With GGA-PBE, we obtain for HfZrVSe<sub>6</sub> (space group P3m1, no. 156) an electronic density of states near the Fermi level (within about 0.2 eV) of 0.486 states/eV per atom, a degree of spin polarisation around E<sub>F</sub> of 35.54 % and a highest spin moment of any atom of 1.714 μ_B.
With GGA-PBE, we obtain for ReSeTe (space group P-6m2, no. 187) an electronic density of states near the Fermi level (within about 0.2 eV) of 0.858 states/eV per atom, a degree of spin polarisation around E<sub>F</sub> of 11.82 % and a highest spin moment of any atom of 0.487 μ_B.
With GGA-PBE, we obtain for Zr2TiNiSi4 (space group Pm) (-4.5% biaxial strain in the (100) plane) an electronic density of states near the Fermi level (within about 0.2 eV) of 0.529 states/eV per atom, a ΔE vs. the undeformed cell of 48.51 meV atom⁻¹ and a mean biaxial stress (tension positive) of -11.83 GPa.
With DFT-LDA, we obtain for MnFePdNi<sub>5</sub> (space group P4/mmm, no. 123) (under biaxial strain of -0.75% in the (001) plane) an electronic density of states near the Fermi level (within about 0.2 eV) of 0.851 states/eV per atom, a degree of spin polarisation around E<sub>F</sub> of -25.07 % and a highest spin moment of any atom of 2.966 μ_B.
With GGA-PBEsol, we obtain for Ti<sub>3</sub>MoSi<sub>3</sub>Ge (space group Pm, no. 6) (under biaxial strain of +1.5% in the (001) plane) an electronic density of states near the Fermi level (within about 0.2 eV) of 0.663 states/eV per atom.
Calculations on Au<sub>3</sub>In<sub>3</sub>Sb<sub>2</sub> (space group Pmm2, no. 25) with GGA-PBE yield an electronic density of states near the Fermi level (within about 0.2 eV) of 0.452 states/eV per atom.
With GGA-PBE, we obtain for PdNi7 (space group Pmmm) (+0.75% biaxial strain in the (001) plane) an electronic density of states near the Fermi level (within about 0.2 eV) of 1.697 states/eV per atom, a degree of spin polarisation around E<sub>F</sub> of -80.05 %, a highest spin moment of any atom of 0.682 μ_B, a ΔE vs. the undeformed cell of 1.186 meV atom⁻¹ and a mean biaxial stress (tension positive) of 2.372 GPa.
Calculations on CuHfTiSb<sub>3</sub> (space group Pmm2, no. 25) with r²SCAN yield an electronic density of states near the Fermi level (within about 0.2 eV) of 0.598 states/eV per atom.
Calculations on a sheet of HfTiS2Se2 (+0.5% biaxial strain in its plane) with GGA-PBEsol (remark: doubtful) yield an electronic density of states near the Fermi level (within about 0.2 eV) of 0.115 states/eV per atom.
Calculations on LiZn<sub>3</sub> (space group P6<sub>3</sub>/mmc, no. 194) with optB86b-vdW yield an electronic density of states near the Fermi level (within about 0.2 eV) of 0.249 states/eV per atom.
Calculations on iridium with GGA-PBEsol yield an electronic density of states near the Fermi level (within about 0.2 eV) of 0.917 states/eV per atom and an average band velocity magnitude at E<sub>F</sub> of 7.928 10⁵ m/s.
Calculations on AuAg<sub>7</sub>InSn (space group Pm, no. 6) (uniaxially strained by +1.6% along [001], zero transverse strain) with r²SCAN yield an electronic density of states near the Fermi level (within about 0.2 eV) of 0.295 states/eV per atom, a ΔE vs. the undeformed cell of 1.329 meV atom⁻¹ and a uniaxial stress (tension positive) of 1.377 GPa.
With GGA-PBE, we obtain for NiZn<sub>3</sub> (space group Pm-3m, no. 221) an electronic density of states near the Fermi level (within about 0.2 eV) of 0.352 states/eV per atom and an average band velocity magnitude at E<sub>F</sub> of 9.234 10⁵ m/s.
With GGA-PBEsol, we obtain for Ir<sub>2</sub>GeSi (space group Pmn2<sub>1</sub>, no. 31) (under uniaxial strain of -2% in the [100] direction) an electronic density of states near the Fermi level (within about 0.2 eV) of 0.430 states/eV per atom, a ΔE vs. the undeformed cell of 1.030 meV atom⁻¹ and a uniaxial stress (tension positive) of -1.296 GPa.
With GGA-PBEsol, we obtain for TaWNi<sub>6</sub> (space group P-6m2, no. 187) (under biaxial strain of -2.4% in the (0001) plane) an electronic density of states near the Fermi level (within about 0.2 eV) of 0.459 states/eV per atom, a ΔE vs. the undeformed cell of 23.95 meV atom⁻¹ and a mean biaxial stress (tension positive) of -14.52 GPa.
Calculations on PtNiSi2 (space group Pmc21) (-1.2% uniaxial strain along [010]) with GGA-PBE yield an electronic density of states near the Fermi level (within about 0.2 eV) of 0.244 states/eV per atom, a ΔE vs. the undeformed cell of 0.902 meV atom⁻¹ and a uniaxial stress (tension positive) of -2.034 GPa.
With r²SCAN+rVV10, we obtain for RuZrS<sub>4</sub> (space group Cmmm, no. 65) (pressure: 2.5 GPa) an electronic density of states near the Fermi level (within about 0.2 eV) of 0.528 states/eV per atom.
Calculations on Ni<sub>2</sub>AgSn (space group Fm-3m, no. 225) (under biaxial strain of +3.6% in the (110) plane) with GGA-PBE yield an electronic density of states near the Fermi level (within about 0.2 eV) of 0.576 states/eV per atom and an average band velocity magnitude at E<sub>F</sub> of 6.042 10⁵ m/s.
Calculations on AlSb (space group Cmcm) (+3% uniaxial strain along [010], other dimensions held) with revPBE yield an electronic density of states near the Fermi level (within about 0.2 eV) of 0.424 states/eV per atom and a uniaxial stress (tension positive) of 0.907 GPa.
With GGA-PBEsol, we obtain for NbBSi2 (space group R3m) (+3% biaxial strain in the (0001) plane) an electronic density of states near the Fermi level (within about 0.2 eV) of 0.534 states/eV per atom, an average band velocity magnitude at E<sub>F</sub> of 4.505 10⁵ m/s, a ΔE vs. the undeformed cell of 19.35 meV atom⁻¹ and a mean biaxial stress (tension positive) of 7.106 GPa.
Calculations on ZnSiN2 (space group P-6m2) with DFT-LDA yield an electronic density of states near the Fermi level (within about 0.2 eV) of 0.268 states/eV per atom and an average band velocity magnitude at E<sub>F</sub> of 5.332 10⁵ m/s.
With MS2, we obtain for ZrNbCN (space group P4/mmm, no. 123) an electronic density of states near the Fermi level (within about 0.2 eV) of 0.363 states/eV per atom and an average band velocity magnitude at E<sub>F</sub> of 7.864 10⁵ m/s.
Calculations on MgLi (space group Pm-3m) (on the lattice of MgAg) with GGA-PBE yield an electronic density of states near the Fermi level (within about 0.2 eV) of 0.401 states/eV per atom, an average band velocity magnitude at E<sub>F</sub> of 9.255 10⁵ m/s, an isotropic shear modulus μ (Hill approximation) of 20.63 GPa, a Hill Young's modulus E<sub>H</sub> of 51.80 GPa, a c<sub>11</sub> of 48.77 GPa and a c<sub>12</sub> of 28.56 GPa.
Calculations on PtSeTe (space group P3m1, no. 156) (under biaxial strain of -3.6% in the (10-10) plane) with rev-vdW-DF2 yield an electronic density of states near the Fermi level (within about 0.2 eV) of 0.348 states/eV per atom, a ΔE vs. the undeformed cell of 22.40 meV atom⁻¹ and a mean biaxial stress (tension positive) of -4.645 GPa.
With r²SCAN, we obtain for HfScW<sub>2</sub>Mo<sub>2</sub> (space group Imm2, no. 44) an electronic density of states near the Fermi level (within about 0.2 eV) of 0.683 states/eV per atom.
With DFT-LDA, we obtain for Sc3In2Ga3 (space group P-6m2) (+2% uniaxial strain along [0001], other dimensions held) an electronic density of states near the Fermi level (within about 0.2 eV) of 0.860 states/eV per atom, a ΔE vs. the undeformed cell of 3.355 meV atom⁻¹ and a uniaxial stress (tension positive) of 2.741 GPa.
With GGA-PBEsol, we obtain for Cu<sub>5</sub>NiSn<sub>2</sub> (space group Amm2, no. 38) an electronic density of states near the Fermi level (within about 0.2 eV) of 0.395 states/eV per atom.
With WC, we obtain for Cr4GaAlC2 (space group P-6m2) an electronic density of states near the Fermi level (within about 0.2 eV) of 0.847 states/eV per atom.
Calculations on Ti<sub>3</sub>W<sub>3</sub>Sb<sub>2</sub> (space group R32, no. 155) with GGA-PBEsol yield an electronic density of states near the Fermi level (within about 0.2 eV) of 0.473 states/eV per atom.
With r²SCAN+D3(BJ), we obtain for GaAlNP (space group Pm) an electronic density of states near the Fermi level (within about 0.2 eV) of 0.054 states/eV per atom.
Calculations on Sc<sub>6</sub>SnB<sub>2</sub>Sb (space group P4/mmm, no. 123) with GGA-PBEsol yield an electronic density of states near the Fermi level (within about 0.2 eV) of 0.365 states/eV per atom.
Calculations on La<sub>2</sub>RuMnO<sub>6</sub> (space group Fm-3m, no. 225) with GGA-PBE yield an electronic density of states near the Fermi level (within about 0.2 eV) of 0.288 states/eV per atom, a degree of spin polarisation around E<sub>F</sub> of -24.43 % and a highest spin moment of any atom of 2.794 μ_B.